{"compound": "SrNi₂Si₂", "space_group": "I4/mmm, no. 139", "method": "DFT (LDA)", "density of states within about 0.2 eV of the Fermi level [states/eV per atom]": 0.595}
{"compound": "V₃Re", "space_group": "P4/mmm, no. 123", "method": "DFT-HSE06", "density of states within about 0.2 eV of the Fermi level [states/eV per atom]": 0.698, "mean Fermi velocity [10⁵ m/s]": 5.636}
{"compound": "AuGa", "space_group": "I4₁/amd, no. 141", "method": "DFT-r2SCAN", "density of states within about 0.2 eV of the Fermi level [states/eV per atom]": 0.397, "mean Fermi velocity [10⁵ m/s]": 8.304}
{"compound": "Ti₂CuAl₅", "space_group": "P4/mmm, no. 123", "method": "mBEEF", "density of states within about 0.2 eV of the Fermi level [states/eV per atom]": 0.897}
{"compound": "LaCo2Al", "space_group": "R-3m", "method": "HSE12s", "density of states within about 0.2 eV of the Fermi level [states/eV per atom]": 0.540, "spin polarisation near the Fermi level [%]": -14.74, "largest spin moment on one atom [μB]": 2.066}
{"compound": "B19 TiAu", "system": "biaxially strained by +0.5% in the (001) plane", "method": "r2SCAN+SOC", "remark": "doubtful: the average over energy may be far from the value at the Fermi level itself, and can even change the other way", "density of states within about 0.2 eV of the Fermi level [states/eV per atom]": 0.740}
{"compound": "Ta₄CoSi", "space_group": "I422, no. 97", "system": "-1.6% [110] uniaxial strain", "method": "r2SCAN+rVV10", "density of states within about 0.2 eV of the Fermi level [states/eV per atom]": 0.827, "energy relative to the unstrained cell [meV/atom]": 4.024, "uniaxial stress, positive in tension [GPa]": -5.339}
{"compound": "Sn₅Ge₂Si₃", "space_group": "R3m, no. 160", "method": "DFT-PBEsol", "density of states within about 0.2 eV of the Fermi level [states/eV per atom]": 0.187}
{"compound": "La₆Tl₃In", "space_group": "Pmm2, no. 25", "method": "HISS", "remark": "doubtful: it relaxed to a cell whose proportions differ from the given one's by over 8%", "density of states within about 0.2 eV of the Fermi level [states/eV per atom]": 0.673}
{"compound": "NbRh2Zn", "space_group": "Fm-3m", "method": "DFT-PBEsol", "density of states within about 0.2 eV of the Fermi level [states/eV per atom]": 0.774, "mean Fermi velocity [10⁵ m/s]": 2.729, "Drude plasma energy (mean over directions) [eV]": 3.468, "resistivity times mean free path, ρλ (mean over directions) [10⁻¹⁶ Ω m²]": 12.72}
{"compound": "ε-Fe", "system": "biaxially strained by +1.5% in the (112̄0) plane, cell otherwise fixed", "method": "r2SCAN+rVV10", "density of states within about 0.2 eV of the Fermi level [states/eV per atom]": 1.220, "mean Fermi velocity [10⁵ m/s]": 3.684, "energy relative to the unstrained cell [meV/atom]": 10.64, "mean in-plane stress, positive in tension [GPa]": 11.06}
{"compound": "RuB2-type OsB₂", "system": "biaxially strained by +2% in the (001) plane, cell otherwise fixed", "method": "DFT-r2SCAN", "density of states within about 0.2 eV of the Fermi level [states/eV per atom]": 0.189, "Drude plasma energy (mean over directions) [eV]": 4.458, "resistivity times mean free path, ρλ (mean over directions) [10⁻¹⁶ Ω m²]": 16.47, "energy relative to the unstrained cell [meV/atom]": 16.25, "mean in-plane stress, positive in tension [GPa]": 13.53}
{"compound": "Hf₂NbC₃", "space_group": "P3̄m1, no. 164", "system": "uniaxially strained by +1.6% along [0001], zero transverse strain", "method": "DFT-HSE06", "density of states within about 0.2 eV of the Fermi level [states/eV per atom]": 0.205, "energy relative to the unstrained cell [meV/atom]": 5.169, "uniaxial stress, positive in tension [GPa]": 8.544}
{"compound": "Mg₂Ni₃Si", "space_group": "R3̄m, no. 166", "method": "SG4", "density of states within about 0.2 eV of the Fermi level [states/eV per atom]": 0.388}
{"compound": "ZrTiSi", "space_group": "Fmmm, no. 69", "method": "SOGGA", "density of states within about 0.2 eV of the Fermi level [states/eV per atom]": 0.682}
{"compound": "Hf₂Ta₂CN₃", "space_group": "P4mm, no. 99", "system": "keeping the Hf₂Zr₂CN₃ lattice", "method": "revTPSS", "density of states within about 0.2 eV of the Fermi level [states/eV per atom]": 0.347}
{"compound": "In3GaBi4", "space_group": "I-42m", "method": "DFT-HSE06", "density of states within about 0.2 eV of the Fermi level [states/eV per atom]": 0.027}
{"compound": "Ta₈Al", "space_group": "I4/mmm, no. 139", "method": "BEEF-vdW", "density of states within about 0.2 eV of the Fermi level [states/eV per atom]": 1.052}
{"compound": "Co₂RhAl₃", "space_group": "Cmmm, no. 65", "system": "keeping the Ru₂RhAl₃ lattice", "method": "r2SCAN+rVV10", "density of states within about 0.2 eV of the Fermi level [states/eV per atom]": 0.457}
{"compound": "Cu₅ZnSe", "space_group": "P4/mmm, no. 123", "system": "keeping the Ni₅ZnSe lattice", "method": "HSEsol", "density of states within about 0.2 eV of the Fermi level [states/eV per atom]": 0.189}
{"compound": "GaTeS", "space_group": "Cmcm, no. 63", "system": "at a pressure of 4.5 GPa", "method": "DFT (LDA)", "density of states within about 0.2 eV of the Fermi level [states/eV per atom]": 0.307}
{"compound": "NbRe3", "space_group": "P42/mmc", "method": "DFT-r2SCAN", "density of states within about 0.2 eV of the Fermi level [states/eV per atom]": 0.820}
{"compound": "BaCuGe₂", "space_group": "R3̄m, no. 166", "system": "keeping the BaPdGe₂ lattice", "method": "DFT-r2SCAN", "remark": "doubtful: the average over energy may be far from the value at the Fermi level itself, and can even change the other way", "density of states within about 0.2 eV of the Fermi level [states/eV per atom]": 0.458}
{"compound": "Sc2Zr2Cd", "space_group": "I4/mmm", "method": "DFT-PBEsol", "density of states within about 0.2 eV of the Fermi level [states/eV per atom]": 0.969, "shear modulus (Hill average) [GPa]": 36.40, "Young's modulus (Hill average) [GPa]": 94.68, "elastic constant C11 [GPa]": 131.4, "elastic constant C12 [GPa]": 38.31, "elastic constant C13 [GPa]": 66.41}
{"compound": "ZrVPb", "space_group": "I4/mmm, no. 139", "method": "DFT (LDA)", "density of states within about 0.2 eV of the Fermi level [states/eV per atom]": 0.714}
{"compound": "IrAgCu₂", "space_group": "P2/m, no. 10", "method": "DFT (LDA)", "density of states within about 0.2 eV of the Fermi level [states/eV per atom]": 0.671, "mean Fermi velocity [10⁵ m/s]": 4.057}
{"compound": "BaLuTe2", "space_group": "R-3m", "system": "on the lattice of BaLaTe2", "method": "HISS+SOC", "density of states within about 0.2 eV of the Fermi level [states/eV per atom]": 0.476, "mean Fermi velocity [10⁵ m/s]": 5.436}
{"compound": "ScNbMn₂", "space_group": "P4/mmm, no. 123", "method": "r2SCAN+rVV10", "density of states within about 0.2 eV of the Fermi level [states/eV per atom]": 1.174, "mean Fermi velocity [10⁵ m/s]": 2.669, "spin polarisation near the Fermi level [%]": -38.65, "largest spin moment on one atom [μB]": 3.317}
{"compound": "La2GaGe", "space_group": "Fm-3m", "method": "DFT (LDA)", "density of states within about 0.2 eV of the Fermi level [states/eV per atom]": 0.734, "mean Fermi velocity [10⁵ m/s]": 4.205}
{"compound": "MoTiSiGe₃", "space_group": "C2, no. 5", "system": "biaxially strained by -0.75% in the (010) plane", "method": "DFT-r2SCAN", "density of states within about 0.2 eV of the Fermi level [states/eV per atom]": 0.362, "energy relative to the unstrained cell [meV/atom]": 1.617, "mean in-plane stress, positive in tension [GPa]": -2.670}
{"compound": "NbIr₃", "space_group": "Pm3̄m, no. 221", "system": "+1% [110] uniaxial strain", "method": "OFR2", "density of states within about 0.2 eV of the Fermi level [states/eV per atom]": 0.384, "mean Fermi velocity [10⁵ m/s]": 6.202, "energy relative to the unstrained cell [meV/atom]": 2.406, "uniaxial stress, positive in tension [GPa]": 5.380}
{"compound": "LaPd₂Ga₃", "space_group": "P6/mmm, no. 191", "system": "keeping the LaCu₂Ga₃ lattice", "method": "LAK", "density of states within about 0.2 eV of the Fermi level [states/eV per atom]": 0.415}